Simulation summary

La6Ir2CoAu (space group R3), Rh substituting for Ir (next to 1 Au and 6 La), 1 in 6 by r²SCAN => length of lattice vector a 7.227 Å, c lattice constant 20.05 Å, mean dopant-site bond length (CN = 7) 2.962 Å, relative change in mean atomic volume -0.469 %
Cu5Ni (space group P-3m1), (10-10) face, 4.3 Å thick layer by PBEsol => E_surf 2.02 J/m^2
AlNiMoTa (space group F-43m), (110) face, 10.8 Å thick layer by r2SCAN+rVV10 => WF 4.56 eV
TiSnS4 (space group P3m1), neutral S interstitial, 36-atom cell by r2SCAN+D3(BJ) => greatest distance moved by any host atom 1.076 Å
Zr2La2O5Te2 (space group I4/mmm), neutral lanthanum on the zirconium site, relative to the pure elements, supercell of 33 atoms by r2SCAN+D3(BJ)-ATM => energy of formation 0.62 eV
CrP4 (space group C2/c), (001) face, 7.9 Å thick layer by HSE06 (remark: doubtful) => theoretical E_gap 0.00 eV
high-temperature BaSiO3 by DD-r2SCANH => theoretical max. energy gap near E_F 8.289 eV, theoretical HOMO-LUMO gap 8.289 eV
CuNiRhTa (space group I-4m2), (100) face, 3.8 Å thick layer by PBEsol => electronic DOS in a window of about ±0.2 eV centered on the Fermi energy 1.020 states/eV per atom
ZrS (space group P4/nmm), (100) face, 12.5 Å thick layer by HSE06 (remark: doubtful: it includes the strain energy of another functional's geometry) => E_surf 1.21 J/m^2
Nb2Zr2C3 (space group R3m), neutral interstitial carbon, relative to the pure elements, supercell of 28 atoms by r²SCAN => energy of formation -2.38 eV
SnGe4STe2Se2 (space group Pm) by PET-OMat-S (machine-learned potential) => elastic Debye temperature θ_D 180.8 K
RuZr4 (space group I4/m), (110) face, 11.0 Å thick layer by optB88-vdW => theoretical E_gap 0.00 eV
LaNiGa3 (space group I4mm), Ba substituting for La, 1 in 5 by PBEsol => electronic DOS in a window of about ±0.4 eV centered on the Fermi energy 0.526 states/eV per atom
Al3Ga5TeSe7 (space group P3m1), bromine atom occupying a selenium lattice site (site 3 of 7), sublattice concentration 1/21 by LDA (remark: doubtful) => total magnetic moment per cell 0.238 μ_B, largest atomic spin magnetic moment 0.049 μ_B
Cu3SrGe2 (space group P63/mmc), lithium atom occupying a copper lattice site (7-fold site), sublattice concentration 1/18 by r2SCAN+rVV10 => electronic DOS in a window of about ±0.4 eV centered on the Fermi energy 0.378 states/eV per atom
D019 AlTi3, copper atom occupying an aluminum lattice site, sublattice concentration 1/12 by TM (remark: doubtful: it includes the strain energy of another functional's geometry) => energy of substitution 1.54 eV
AlK2F6 (space group P-3m1), (11-20) face, 11.2 Å thick layer by SG4 (remark: doubtful: a missing or small moment may come from starting with too little spin, or none) => electronic DOS in a window of about ±0.2 eV centered on the Fermi energy 1.392 states/eV per atom
BaMg2Au2 (space group I4/mmm), Ni substituting for Au, 1 in 10 by r²SCAN => energy of substitution 1.80 eV
Sn5Ag (space group Fmmm), neutral silver-site vacancy, supercell of 24 atoms, under silver-rich conditions by PBEsol => energy of formation 0.21 eV
8H-SiC, selenium atom occupying a carbon lattice site (site 4 of 4), dopant: Se, 3.12% by DD-PBE0 => theoretical max. energy gap near E_F 0.740 eV, theoretical HOMO-LUMO gap 0.740 eV [measured: undoped SiC (8H, P63mc): band gap 2.86 eV (indirect, exciton gap)]
Rb2NbSeCl5 (space group I4mm), neutral Nb vacancy, 36-atom cell by BEEF-vdW => total magnetic moment per cell 1.001 μ_B, largest atomic spin magnetic moment 0.374 μ_B
In2Pt3Mg3 (space group P63/mcm), neutral magnesium on the indium site, 32 atoms per supercell by r²SCAN => mean outward relaxation of the nearest neighbours around the defect -0.026 Å, greatest distance moved by any host atom 0.049 Å
Pb8Te (space group I4/mmm) by PET-MAD-S 1.6 (machine-learned potential) (remark: without LO-TO splitting) => ω_max(Γ) 71 1/cm
Ni5Co4 (space group I4/mmm), (100) face, 14.7 Å thick layer by r²SCAN => magnetic moment 1.23 Bohr magnetons per atom
FeMn3C4 (space group Pmm2) by r²SCAN => V/N 10.0 Å^3/atom
WV2TiN2 (space group Imm2), (010) face, 8.4 Å thick layer by LDA => WF 4.14 eV
ordered Ba0.75Ca0.25Te (space group P2/c), neutral barium-site vacancy (site 2 of 3), 32 atoms per supercell by r2SCAN+D4 (remark: doubtful: the moment doesn't fit the electron count, so bands are partly filled on this k-mesh) => total magnetic moment per cell 1.518 μ_B, largest atomic spin magnetic moment 0.176 μ_B
ThSi2-type YSi2 by PBEsol+SOC => electronic DOS in a window of about ±0.4 eV centered on the Fermi energy 0.445 states/eV per atom
NbCs2OCl5 (space group I4mm), selenium atom occupying a chlorine lattice site (site 1 of 2), sublattice concentration 1/20 by r2SCAN+rVV10 => energy of substitution 3.33 eV
AlIrZrMg (space group F-43m), (110) face, 6.8 Å thick layer by vdW-DF3-opt1 => WF 3.90 eV
AlNi2 (space group Pnma) by r²SCAN => enthalpy of formation -0.52 eV atom⁻¹
Al2InYN4 (space group I-4), neutral indium-site vacancy, relative to the pure elements, supercell of 40 atoms by MACE-MPA-0 (machine-learned potential) => energy of formation 3.65 eV